DFT-LDA gives trigonal Sn2Se3 (P-3m1) a lowest optical phonon at the zone centre (negative if imaginary) of 46.03 cm⁻¹.
HSE06 hybrid DFT predicts that trigonal AlBNP (P3m1) (at 5 GPa) has a theoretical smallest direct gap of 2.380 eV.
DFT (PBEsol) predicts that monoclinic SrAgO2 (C2/m) (+1.2% uniaxial deformation along [001]) has a volume of 15.2 Å³/atom.
r2SCAN-L gives ε-Fe (+0.75% isotropic strain within the (11-20) plane) a density of states within about 0.2 eV of the Fermi level of 1.284 states/eV per atom, a mean Fermi velocity of 3.543 10⁵ m/s, an energy relative to the unstrained cell of 1.739 meV/atom and a mean in-plane stress, positive in tension of 4.602 GPa.
Tersoff (force field) gives wurtzite BeO (P63mc) (+1.5% biaxial strain in the (11-20) plane, other dimensions held) an energy relative to the unstrained cell of 5.485 meV/atom and a mean in-plane stress, positive in tension of 7.662 GPa.
DFT (PBEsol) gives Hf2TiSiC4 (P3m1) a shear modulus (Hill average) of 47.80 GPa, a Young's modulus (Hill average) of 130.9 GPa, an elastic constant C11 of 245.8 GPa, an elastic constant C12 of 120.2 GPa and an elastic constant C13 of 131.3 GPa.
r2SCAN meta-GGA gives monoclinic ordered Mg0.25Cd0.5Hg0.25S0.5Se0.5 (Pm) (remark: doubtful) a hole mass (harmonic mean over directions) of 0.329 m_e.
PBEsol+SOC predicts that Mo2TiTe6 (R-3) has a density of states within about 0.4 eV of the Fermi level of 0.590 states/eV per atom.
HSE06 hybrid DFT gives tetragonal ordered MnIn0.5Al0.5 (P4/mmm) (using the Mn2InGa cell parameters) a theoretical band gap of 0.00 eV.
BLYP predicts that AgCNS (C2/c) (at 16 GPa) has a mean electronic relative permittivity of 7.050 and a long-wavelength refractive index (mean over directions) of 2.655.
r2SCAN meta-GGA gives trigonal Cd3Mn3Se4Te2 (P3m1) (using the Mg3Mn3Se4Te2 cell parameters) a net moment of 1.25 μB/atom.
HSE06 hybrid DFT predicts that tetragonal Ti4Ni4In2BiSb (I-4) (-0.5% isotropic strain within the (001) plane) has a strain normal to the (001) plane of 0.376 %.
r2SCAN+rVV10 predicts that Ba3Sb2S4Te2 (R-3m) has an energy of formation of -1.42 eV/atom.
DFT-LDA predicts that triclinic NaSeO4 (P-1) has a volume of 13.4 Å³/atom.
HSE06 hybrid DFT gives hexagonal ordered NbSe0.75S0.25 (P-6m2) a volume of 17.0 Å³/atom.
r2SCAN+rVV10 predicts that orthorhombic ordered MnFeHf0.5Zr0.5Si2 (C222) (shear strain of +3.6% between the [010] and [001] directions) has a density of states within about 0.2 eV of the Fermi level of 0.407 states/eV per atom, a spin polarisation near the Fermi level of 25.48 % and a largest spin moment on one atom of 2.725 μB.
BLYP gives cubic SrAl2O4 (Fd-3m) a mean electron mass of 0.36 m_e.
PET-MAD-S 1.6 (machine-learned potential) predicts that W2HfSi2C5 (P3m1) has a lowest optical phonon at the zone centre (negative if imaginary) of 57.68 cm⁻¹.
optB88-vdW predicts that trigonal LaSn2Ge2 (P-3m1) has a volume of 27.5 Å³/atom.
r2SCAN meta-GGA gives Cs2Na3AgF6 (C2) a mean distance from the Ag site to its 5 nearest neighbours of 2.378 Å.
PET-OMAD-S (machine-learned potential) gives tetragonal In4PN2Sb (P-4m2) (remark: without LO-TO splitting) a top optical phonon of 448 cm-1.
PET-MAD-S 1.6 (machine-learned potential) gives trigonal CaMg5Bi4 (P-3m1) a bulk modulus of 38 GPa.
DFT (PBEsol) predicts that triclinic ordered SbTeSe0.75S0.25 (P1) has an energy of formation of -0.12 eV/atom.
HSE06 hybrid DFT gives trigonal InAl2NP2 (P3m1) a theoretical band gap of 0.84 eV.